| Crystal | Symmetry | System | Method | Computed bandgap energy [eV] |
|---|---|---|---|---|
| tetragonal HfZr$_2$TiN$_4$ | #99 | - | HSE06 | 0.00 |
| trigonal InAlBP$_3$ | #156 | (11$\bar{2}$0) slab, 3.7 Å film | r²SCAN+D4 | 1.81 |
| tetragonal Nb$_5$Pd$_4$Au | #123 | (110) slab, 5.9 Å film | HSE06 | 0.00 |
| monoclinic Ir$_2$CoPtGe$_4$Si$_4$ | #10 | - | LDA | 0.00 |
| Ta$_6$Nb | - | thin (100)-oriented layer, about 10 Å thick ({210} on the underlying cubic axes), with V for the outermost Ta | HSE06 | 0.00 |
| IrNiCuAl | - | (110) film, about 8 Å thick, with Co for the outermost Al | r2SCAN | 0.00 |
| tetragonal Hf$_5$PtZn$_4$ | #123 | (101) slab, 9.7 Å film | HSE06 | 0.00 |
| trigonal Hf$_2$Zr$_3$N$_4$ | #164 | (10$\bar{1}$1) slab, 10.9 Å film | PBEsol | 0.00 |
| monoclinic HfZrTiSe$_6$ | #8 | - | r²SCAN+D3(BJ) | 0.25 |
| hexagonal LaH3O3 | P63/m | (0001) surface, 7.6 Å film | HISS | 6.37 |
| orthorhombic Ba$_2$CdSb$_2$ | #36 | (100) slab, 9.7 Å film | HSEsol | 1.07 |
| monoclinic Ag$_2$Cu$_3$F$_8$ | #12 | (110) slab, 5.1 Å film | r2SCAN | 1.06 |